{"compound": "ordered W0.5Mo0.5STe", "space_group": "Cm", "system": "two-dimensional structure, 2 layers", "method": "r2SCAN+D3(BJ)", "mean distance to the nearest neighbour [Å]": 2.506, "height between the outermost atoms [Å]": 10.60, "mean spacing of the layers [Å]": 6.909}
{"compound": "tetragonal LaC2", "space_group": "I4/mmm", "system": "(110) surface, 16.8 Å film", "method": "DFT (PBE)", "work function [eV]": 2.37}